the vapor-phase ligand metathesis of Al(CH$_{3}$)$_{2}$Cl with SnCl$_{4}$ giving Al(CH$_{3}$)Cl$_{2}$ and Sn(CH$_{3}$)Cl$_{3}$ was studied in ωB97M-V//ωB97X-D3(BJ), where its transmission coefficient κ (Eckart tunneling, highest TS, 100 °C) equals 1, its transmission coefficient κ (Eckart tunneling, highest TS, 200 °C) equals 1, its transmission coefficient κ (Eckart tunneling, highest TS, 300 °C) equals 1 and its transmission coefficient κ (Eckart tunneling, highest TS, 400 °C) equals 1.